Computed values

When Sc$_{2}$Pd$_{4}$GaSi (space group Amm2, No. 38) is calculated with r2SCAN meta-GGA, the Sc 3d partial density of states at the Fermi level per eV per Sc atom is 0.50, the Pd 4d partial density of states at the Fermi level per eV per Pd atom is 0.11, the Ga 4s partial density of states at the Fermi level per eV per Ga atom is 0.028, the Ga 4p partial density of states at the Fermi level per eV per Ga atom is 0.35 and the Si 3p partial density of states at the Fermi level per eV per Si atom is 0.30.